crystal	space group	system	method	calculated energy band gap [eV]
(11-20)-oriented rhombohedral rubidium hexafluoroantimonate surface	R-3	7.7-Å-thick slab	HSEsol	7.7
ordered Sn0.5Ge0.5Se	-	two-dimensional crystal	HSEsol	1.4